First-principles data

| formula | system | functional | remark | result |
|---|---|---|---|---|
| ferroelectric Pca2_1 Hf0.5Zr0.5O2(001) film sandwiched between W(110) electrodes under short-circuit conditions | 8 cation planes thick, ordered alloy, bcc W strained to fit the film, abrupt single-domain model, polarization counted from cubic fluorite, with 1/2 O removed and 1/2 N added for each outermost cation at its top interface, polarized toward the top interface | LDA on r2SCAN+rVV10 geometries | not checked against measurements; includes any change in the interface's reconstruction | energy change from the stoichiometric interface (relative to O2 and N2 at 0 K, uncorrected) 2.01 eV per O replaced |
| ferroelectric Pca2_1 Hf0.5Zr0.5O2(001) film sandwiched between Mo(110) electrodes under short-circuit conditions | 8 cation planes thick, ordered alloy, bcc Mo strained to fit the film, abrupt single-domain model, polarization counted from cubic fluorite, with 1/2 O removed and 1/2 F added for each outermost cation at its top interface, polarized toward the top interface | PBEsol with a finer k-mesh on r2SCAN+rVV10 geometries | not checked against measurements; includes any change in the interface's reconstruction | energy change from the stoichiometric interface (relative to O2 and F2 at 0 K, uncorrected) 0.28 eV per O replaced |